Calculated properties

When the (100) surface of ZnSb2 (space group P43212) (8.9 Å film) is calculated with r2SCAN+D3(BJ), the ionization energy is 5.07 eV. When WC-type hafnium monosulfide is calculated with r2SCAN+rVV10, the density of states within about 0.4 eV of the Fermi level is 0.085 states/eV per atom. We ran HSE06 hybrid DFT on Ru substituting for Si in K2NiF4-type Ca2SiO4 (space group I4/mmm) (1 in 5) and found that its theoretical widest gap near the Fermi level is 2.039 eV, its theoretical gap between filled and empty levels is 1.992 eV, its net spin moment of the cell is 2 μB and its largest spin moment on one atom is 1.230 μB. When Ni7Cu2 (space group P-31m) is calculated with SevenNet-l3i5 (machine-learned potential), the shear modulus (Hill average) is 70.46 GPa, the Young's modulus (Hill average) is 188.5 GPa, the elastic constant C11 is 329.1 GPa, the elastic constant C12 is 155.9 GPa, the elastic constant C13 is 114.4 GPa and the elastic constant C33 is 319.1 GPa. We ran HSE06 hybrid DFT on a Pb_{Al} center in Ga3AlP4 (space group C2221) (1/8 substitution) and found that its theoretical widest gap near the Fermi level is 1.584 eV and its theoretical gap between filled and empty levels is 0.000 eV. When Pt6Ni2Al (space group C2/m) is calculated with PBEsol+DMFT, the largest lasting moment of a d shell in the paramagnet is 0.400 μB, the largest instantaneous moment of a d shell is 1.052 μB and the mass enhancement of the quasiparticles is 1.585. We ran DFT (PBEsol) on a neutral V_{Rh} center (5-fold site) in La2Rh3AlSi4 (space group P-4m2) (30 atoms per supercell, pure elements as reference) and found that its formation energy is 2.27 eV. When a (100)-oriented surface of CrMnAl (space group I4mm) (t_film = 5.7 Å) is calculated with DFT (PBEsol) (remark: doubtful: the cell's symmetry or starting geometry may have kept it from a lower structure), the density of states within about 0.2 eV of the Fermi level is 0.719 states/eV per atom, the spin polarisation near the Fermi level is -3.27 % and the largest spin moment on one atom is 1.487 μB. We ran DFT-LDA on an Au_{Cu} center in Ti3Co2Cu3 (space group P-62m) (1/9 substitution) (remark: doubtful: it includes the strain energy of another functional's geometry) and found that its substitution energy is -0.76 eV. We ran M05-2X on CdSnZnO3 (space group P21/m) and found that its theoretical widest gap near the Fermi level is 4.567 eV and its theoretical gap between filled and empty levels is 4.567 eV. We ran rVV10 on a nanosheet of NbSe2Br2 (space group C2/m) (1L) (remark: doubtful) and found that its hole mass (harmonic mean over directions) is 3.184 m_e. When a neutral V_{Te} center (next to 4 Hg) in CdHg2ZnTe4 (space group R3m) (periodic cell with 32 atoms) is calculated with DFT (PBEsol), the theoretical widest gap near the Fermi level is 0.471 eV and the theoretical gap between filled and empty levels is 0.471 eV.